Calculated properties

We ran HSE06 on r2SCAN geometries on the C primary knock-on atom (PKA) in silicon carbide (space group P6$_3$mc) (polytype 4H, site: one of the inequivalent positions, coordination: 4 Si, cell: 192 atoms at 0 K, recoil direction: [-1 0.52 0.48 0.73], angle to bonded-neighbor direction: 45°, impact parameter: 0.9 Å to Si lying 4.3 Å ahead, recoil energy: 27.1 eV, one run) (remark: not checked against measurements; run without spin, though a magnetic state lies lower) and found that its energy stored in the relaxed damage is 11.74 eV. When the W primary knock-on atom (PKA) in tungsten diselenide (2H polytype, bonded to 6 Se, 150-atom supercell at 0 K, r2SCAN+rVV10 lattice, recoil along [-1 0.52 0.48 0.11], 36° off a bond direction, passing 0.9 Å from the W atom 3.2 Å ahead, single trajectory at 51.4 eV recoil) is calculated with RPBE on r2SCAN geometries (remark: not checked against measurements), the energy stored in the relaxed damage is 6.65 eV. We ran RPBE on r2SCAN geometries on the W primary knock-on atom (PKA) in tungsten disulphide (2H stacking, CN = 6 (S), 150-atom cell, 0 K, cell parameters from r2SCAN+rVV10, launched about 3° from a bond line but away from the bonded atom, 42° off the nearest bond, 47° to c, miss distance 1.3 Å from the S atom 3.8 Å in front, one MD trajectory, 20.6 eV PKA) (remark: not checked against measurements) and found that its energy stored in the relaxed damage is 9.40 eV. When the Sb primary knock-on atom (PKA) in antimony(III) telluride (tetradymite structure, PKA bonded to 6 Te, 140-atom supercell at 0 K, r2SCAN+rVV10 lattice, recoil along [-0.84 1 -0.16 -0.28], 14° from the nearest bond direction, impact parameter 0.8 Å with the Te atom 3.1 Å ahead, single trajectory at 10.9 eV recoil energy) is calculated with PBEsol on r2SCAN geometries (remark: not checked against measurements), the energy stored in the relaxed damage is 0.99 eV.